{"formula": "h-GaTe", "case": "isolated sheet, 1 layer thick", "xc": "r2SCAN+D3(BJ)", "ionization energy [eV]": 5.52, "experiment": "GaTe (C2/m): ionisation energy = 4.95 eV"}
{"formula": "trigonal InTiAs2(11-20) surface", "sg": "P3m1", "case": "film 6.3 angstroms in thickness", "xc": "PBE", "ionization energy [eV]": 4.86}
{"formula": "epsilon-InSe", "case": "isolated sheet, 1 layer thick", "xc": "PBE+D3(BJ)", "ionization energy [eV]": 6.00}
{"formula": "PbSnTe2", "sg": "P4/mmm", "case": "(110) surface, 6.4 Å film", "xc": "r2SCAN", "ionization energy [eV]": 4.30}
{"formula": "α-SnO", "case": "isolated sheet, 2L", "xc": "optB86b-vdW", "ionization energy [eV]": 4.70, "experiment": "SnO (P4/nmm): ionisation energy = 4.65 eV (film, p-type, measured in air, photoelectron spectroscopy in air)"}
{"formula": "trigonal InAlPSb(11-20) surface", "sg": "P3m1", "case": "film 4.3 angstroms in thickness", "xc": "PBE", "ionization energy [eV]": 5.27}
{"formula": "ScSbSTe2", "case": "isolated sheet", "xc": "RPBE", "remark": "doubtful", "ionization energy [eV]": 3.97}
{"formula": "orthorhombic Mg5ZnO6(010) surface", "sg": "Cmmm", "case": "film 12.7 angstroms in thickness", "xc": "PBEsol", "ionization energy [eV]": 4.36}
{"formula": "alpha-quartz SiO2(0001) surface", "case": "film 5.5 angstroms in thickness", "xc": "PW91", "ionization energy [eV]": 8.33, "experiment": "SiO2 (amorphous): ionisation energy = 9.4 eV"}
{"formula": "zincblende AlP(110) surface", "sg": "F-43m", "case": "film 11.7 angstroms in thickness", "xc": "WC", "ionization energy [eV]": 5.70}
{"formula": "orthorhombic TiSiO4(100) surface", "sg": "Cmmm", "case": "film 12.6 angstroms in thickness", "xc": "PBEsol", "ionization energy [eV]": 7.60}
{"formula": "monoclinic SnPtSSe3", "sg": "Pm", "case": "isolated sheet, 2L", "xc": "HSE06", "remark": "doubtful", "ionization energy [eV]": 5.81}